Calculated properties

clean (0001) surface of ruthenium, band of the rock of CH3 bonded to O (2 modes per cell) at the reacting site before the step OMe* → O* + CH3* (earlier: OMe is adsorbed alone), 1.0 nm² surface cell
functional: r²SCAN+rVV10
remark: not checked against measurements
infrared intensity per cell for polarization perpendicular to the surface: 0.0 km/mol

amorphous mixed oxide of indium, gallium and zinc in the atomic proportions 1:2:1, Ga atom (bonded to 4 O at 1.82 to 1.91 Å), defect-free, melt-quenched sample 5
functional: r²SCAN with semicore states
remark: such values missed their lab check; a learned potential made the glass
⁷¹Ga QCC (C_Q): 13.1 MHz

a-SiO<sub>2</sub> with OH:Si = 1:6 (Si<sub>36</sub>O<sub>75</sub>H<sub>6</sub> cell), reaction Si-O + CH3OH → Si-OCH3 + H-O of one molecule with one Si-O bond, for one representative 1.64 Å Si–O bond, attacked Si coordinated by 4 O, leaving O by 2 Si, Si–O–Si angle 132°
functional: r²SCAN+rVV10
remark: this method missed its lab check on reaction energies; the glass is a bond-switching model; includes a lasting rearrangement of the glass
reaction free energy (25 °C, 1 bar of each gas): 1.31 eV
reaction free energy (400 °C, 1 bar of each gas): 2.03 eV
reaction free energy (900 °C, 1 bar of each gas): 2.94 eV

a single Ti adatom on bare wurtzite ZnO(10-10), including any reaction with the surface
functional: GGA-PBEsol
remark: the same calculation in r2SCAN+rVV10 missed its lab check; may include a change of the surface itself; an atom lies within the surface; it reacts with the surface, and a lower structure may well be missing
adsorption energy relative to the isolated gas-phase atom (positive = exothermic): 8.59 eV